Na3AuS2 (R32), on the lattice of Ag3AuS2 / GGA-PBEsol / computed electronic band gap: 2.5 eV
infinite-layer SrCuO2 (P4/mmm), -0.75% uniaxial strain parallel to [001] / HSE / cell volume per atom: 13 Å^3/atom
Cu2SiSe3 (Cc) / N12-SX / computed E_g (direct): 1.455 eV
CoB4O7 (Cmcm), spins ferromagnetic / MS-B86bl / maximum site-projected spin moment: 2.709 μB